Calculated properties

## B2 CoAl in Pm-3m
DFT-PBEsol results
DOS within ~0.2 eV of E_F: 0.406 states/eV per atom
Hill-averaged shear modulus G_H: 118.9 GPa
VRH Young's modulus: 296.4 GPa
elastic modulus C11: 303.9 GPa
elastic modulus C12: 139.7 GPa
elastic modulus C44: 152.4 GPa
measured: Young's modulus = 294 GPa (B2)

## Cu in Fm-3m
DFT-PBEsol results
DOS within ~0.2 eV of E_F: 0.297 states/eV per atom
mean Fermi velocity ⟨v_F⟩: 10.96 10⁵ m/s
Hill-averaged shear modulus G_H: 58.58 GPa
VRH Young's modulus: 157.1 GPa
elastic modulus C11: 204.4 GPa
elastic modulus C44: 91.71 GPa
measured: shear modulus = 48.3 GPa (293 K, 99.9% purity), Young's modulus = 129.8 GPa (fcc), C11 = 168.4 GPa (single crystal, 300 K, adiabatic), C44 = 75.4 GPa (single crystal, 298 K, adiabatic)

## Ni2GeSi in Pmc21, -3% biaxial strain in the (001) plane
PBE+rVV10L results
DOS within ~0.2 eV of E_F: 0.275 states/eV per atom
strain-induced change in total energy: 12.61 meV per atom
mean in-plane stress (negative in compression): -5.469 GPa

## ordered Pd2Ge0.5Si0.5 in P-6m2, P = 6 GPa
DFT-PBEsol results
DOS within ~0.2 eV of E_F: 0.487 states/eV per atom

## LaZr3Si4 in Pm, -2.25% isotropic strain within the (001) plane
DFT-PBE results
DOS within ~0.2 eV of E_F: 0.450 states/eV per atom
strain-induced change in total energy: 11.97 meV per atom
mean in-plane stress (negative in compression): -4.399 GPa

## Sr2MgReS6 in Fm-3m, starting from the Fm-3m structure
DFT-PBEsol results
DOS within ~0.2 eV of E_F: 0.646 states/eV per atom

## B11 TiAg, P = 6 GPa
DFT-r2SCAN results
remark: doubtful
DOS within ~0.2 eV of E_F: 0.391 states/eV per atom
mean Fermi velocity ⟨v_F⟩: 4.316 10⁵ m/s

## IrNiGe in P6_3/mmc
rSCAN results
DOS within ~0.2 eV of E_F: 0.498 states/eV per atom

## FeNiB2 in I-4m2, ε_biax = -3.6% in the (001) plane, all other strains zero
DFT-PBE results
DOS within ~0.2 eV of E_F: 0.575 states/eV per atom
spin polarization near E_F: -32.82 %
maximum spin magnetic moment on a single atom: 0.998 μB
strain-induced change in total energy: 43.96 meV per atom
mean in-plane stress (negative in compression): -26.52 GPa

## CoP4 in Immm, P = 12 GPa
SCAN results
DOS within ~0.2 eV of E_F: 0.447 states/eV per atom

## TiTaC2 in R-3m
DFT-PBE results
DOS within ~0.2 eV of E_F: 0.295 states/eV per atom
mean Fermi velocity ⟨v_F⟩: 6.839 10⁵ m/s

## Ag3Ga4 in Amm2
DFT-PBE results
DOS within ~0.2 eV of E_F: 0.333 states/eV per atom

## MoReS2Se2, sheet
PBE+SOC results
DOS within ~0.2 eV of E_F: 0.474 states/eV per atom

## RuRhTi2 in P4/mmm
DFT-PBEsol results
DOS within ~0.2 eV of E_F: 0.767 states/eV per atom
mean Fermi velocity ⟨v_F⟩: 3.877 10⁵ m/s

## CoPt2NiSi2 in R3m, P = 6 GPa
SCAN results
DOS within ~0.2 eV of E_F: 0.573 states/eV per atom

## Ge3C in P-4m2, -2% uniaxial strain along [100]
PW91 results
DOS within ~0.2 eV of E_F: 0.139 states/eV per atom

## ordered Cd0.5Hg0.5Te in P-6m2, P = 0.5 GPa
DFT-PBE results
remark: doubtful
DOS within ~0.2 eV of E_F: 0.244 states/eV per atom

## RuBiFe2O6 in R3, at 3 GPa
DFT-PBE results
DOS within ~0.2 eV of E_F: 0.549 states/eV per atom
spin polarization near E_F: -87.09 %
maximum spin magnetic moment on a single atom: 3.613 μB

## LaY4P5 in R-3m
DFT (LDA) results
DOS within ~0.2 eV of E_F: 0.131 states/eV per atom

## HfTiVN3 in I4mm, +1.2% isotropic strain within the (001) plane
DFT-PBEsol results
DOS within ~0.2 eV of E_F: 0.550 states/eV per atom
strain-induced change in total energy: 6.060 meV per atom
mean in-plane stress (negative in compression): 8.145 GPa

## Ni3Al in Fm-3m, P = 12 GPa
DFT (LDA) results
DOS within ~0.2 eV of E_F: 0.653 states/eV per atom
mean Fermi velocity ⟨v_F⟩: 3.302 10⁵ m/s

## FePtNi in P3m1, -1% isotropic strain within the (0001) plane
DFT-r2SCAN results
DOS within ~0.2 eV of E_F: 0.764 states/eV per atom
mean Fermi velocity ⟨v_F⟩: 4.433 10⁵ m/s
spin polarization near E_F: -59.06 %
maximum spin magnetic moment on a single atom: 3.087 μB

## Ni4MnCu3 in I4/mmm, +1.5% isotropic strain within the (001) plane
DFT (LDA) results
DOS within ~0.2 eV of E_F: 0.955 states/eV per atom
spin polarization near E_F: -16.99 %
maximum spin magnetic moment on a single atom: 3.260 μB

## YAuOSe in R3m
MS2 results
DOS within ~0.2 eV of E_F: 0.202 states/eV per atom
mean Fermi velocity ⟨v_F⟩: 2.477 10⁵ m/s

## Y2GaSn2As in Amm2
DFT-PBE results
DOS within ~0.2 eV of E_F: 0.419 states/eV per atom

## PdNiAs in P-62m, [11-20] axis strained by +3.6%, remaining dimensions unchanged
DFT-PBE results
DOS within ~0.2 eV of E_F: 0.696 states/eV per atom
strain-induced change in total energy: 9.780 meV per atom
uniaxial stress σ (positive in tension): 6.009 GPa

## Rh3Si2 in P-3m1, ε_biax = +2% in the (0001) plane, all other strains zero
WC results
DOS within ~0.2 eV of E_F: 0.255 states/eV per atom

## TiNbO4 in I-4m2, uniaxial [110] strain of -1.6%
WC results
DOS within ~0.2 eV of E_F: 0.635 states/eV per atom
spin polarization near E_F: 50.90 %
maximum spin magnetic moment on a single atom: 0.364 μB
strain-induced change in total energy: 1.175 meV per atom
uniaxial stress σ (positive in tension): -1.874 GPa

## Ti5CN4 in I4/m, +1.6% biaxial strain in the (001) plane, other dimensions held
DFT-r2SCAN results
DOS within ~0.2 eV of E_F: 0.398 states/eV per atom
strain-induced change in total energy: 9.613 meV per atom
mean in-plane stress (negative in compression): 10.06 GPa

## Zr2NbC in P6_3/mmc
DFT-PBEsol results
DOS within ~0.2 eV of E_F: 0.909 states/eV per atom

## Bi4S3Te3 in Immm
rSCAN results
DOS within ~0.2 eV of E_F: 0.593 states/eV per atom

## AgInCuSn in Pmn21, +1.2% shear strain between [100] and [010]
DFT (LDA) results
DOS within ~0.2 eV of E_F: 0.346 states/eV per atom
strain-induced change in total energy: 0.320 meV per atom
shear component of the stress tensor: 0.398 GPa